Computed values

* Na4Sn2Bi5 (P2/m), (100) surface: r²SCAN+rVV10 surface energy 0.4 J/m²
* Sc3Sb2Se (P-3m1): r²SCAN+rVV10, for the best-conducting or the mean polarisation (remark: above a zero of ε1 at 1.01 eV that is too damped to count) lowest plasmon energy for the electric field along the most conductive direction or averaged over directions 16.32 eV
* monoclinic Ba2TiO4: DD-r²SCANH with spin-orbit coupling difference between the lowest direct and fundamental band gaps (E_dir − E_g) in DD-r2SCANH 0.13 eV
* Sc3ZrCu2 (P4/mmm): DFT (r2SCAN) V/N 19 Å3/atom
* ThCo2Ga3 (P6/mmm), (11-21) surface: DFT (r2SCAN) surface energy 1.5 J/m²
* ZnIn2SnAs4 (I-42m), (101) surface: DFT (r2SCAN) surface energy 0.7 J/m²
* Ag3AsS4 (Pmn21): an optimally tuned hybrid with spin-orbit coupling calculated band gap 1.7 eV
* MgPd5Te (P4/mmm): DFT (r2SCAN) V/N 17 Å3/atom
* monoclinic perovskite BiScO3, (111) surface: r²SCAN+rVV10 surface energy 1.0 J/m²
* MgAl2Te4 (I-4): r²SCAN+rVV10 total magnetic moment per atom 0.0 μB per atom
* CaZn2N2 (P-3m1): hybrid DFT (HSE06) formation energy -0.4 eV/atom
* ordered Sc0.25Al0.75N (Cm): hybrid DFT (HSE06) calculated band gap 5.0 eV
* NaGdTi2O6 (Pmn21): r²SCAN+U V/N 11 Å3/atom
* Nb4CoGe (P4/mcc): DFT (r2SCAN) volumetric mass density 8.53 g cm⁻³, formation energy ΔE_cp relative to the most competing phases 34 meV/atom, energy of cohesion 5.97 eV/atom, electronic DOS g(E_F) 0.81 per eV per atom
* Sn(PO4)F (Pnma): Boltzmann equation in r²SCAN off-diagonal share of the lattice thermal conductivity at room temperature from r2SCAN Boltzmann transport 10.00 %, mean relative phonon linewidth at room temperature (BTE, r2SCAN) 3.60 %, κ_l,avg at room temperature (r²SCAN) 3.97 W/(m K)
* Ca3NiMnO6 (R-3c), (11-20) surface: DFT (r2SCAN) surface energy 1.2 J/m²
* L21 Ni2VAl: r²SCAN, for the best-conducting or the mean polarisation (remark: above a zero of ε1 at 0.98 eV that is too damped to count) lowest plasmon energy for the electric field along the most conductive direction or averaged over directions 4.88 eV
* Y3InO6 (Cmc21): DFT (r2SCAN) total magnetic moment per atom 0.0 μB per atom
* BiSb3Te6 (R-3m), (0001) surface: r²SCAN+rVV10 ionisation energy 5.3 eV
* CdS2O3·2H2O (P21/c): r²SCAN+D4 volumetric mass density 3.15 g cm⁻³, formation energy ΔE_cp relative to the most competing phases 40 meV/atom
* Nd3CuO (Cmcm): DFT (r2SCAN) middle principal plasma frequency normalised by the highest 1, total solar absorptance of a smooth, flat surface 43 %, light transmittance τ_v of a layer of thickness 10 nm under daylight illumination 34 %, −Re(ε)/Im(ε) at a wavelength of 633 nm 0.26, optical reflectivity at a wavelength of 633 nm 56 %, difference in %R between polarizations (λ = 633 nm) 7 points
* Ca5Sn2 (Cccm): Meep, on r²SCAN wire grid polarizer contrast ratio at 193 nm 6.1 dB
* PbAu3O6 (C2/m): DFT (r2SCAN) volumetric mass density 10.07 g cm⁻³, formation energy ΔE_cp relative to the most competing phases 49 meV/atom, energy of cohesion 3.41 eV/atom
* SrGa2O(BO3)2 (R-3c): r²SCAN with the gap of HSE06, with independent particles 193 nm k value of the film 0.06, film RI at 193 nm 1.79
* GdIrGe2 (Immm): DFT (r2SCAN) rigidity modulus 61 GPa, E-modulus 159 GPa
* Sc3MgIn4 (I4/mmm): r²SCAN+rVV10 formation energy -0.5 eV/atom
* YCu2Sn2 (P4/nmm): DFT (r2SCAN) V/N 20 Å3/atom
* Sr2Zn3Ge (Pmm2), wavelength: 1000, thickness: 10: DFT (r2SCAN) color coordinate a* -6, yellowness (b*) 17, CIELAB chroma C*_ab 18, total solar absorptance of a smooth, flat surface 46 %, light transmittance τ_v of a layer of thickness 10 nm under daylight illumination 43 %, spectral bandwidth of optical hyperbolicity 0.00 eV
* Ca2HfO4 (Pbam): an optimally tuned hybrid (PBE-based, with a spin-orbit correction) calculated lowest direct band gap minus fundamental band gap from the optimally tuned hybrid 0.00 eV
* K2GeSe4 (P21/c): r²SCAN+rVV10 V/N 30 Å3/atom
* Y4InN3 (P63/mmc): DFT (r2SCAN) ρ_ph(300 K) along the best-conducting direction (r2SCAN, SOC-corrected where applicable) 19.74 micro-ohm cm
* Ti6AlGe (P-6m2): r²SCAN with the coupling to phonons electronic heat capacity coefficient calculated with r2SCAN, after any correction for spin-orbit interaction 17.80 mJ/(mol K²)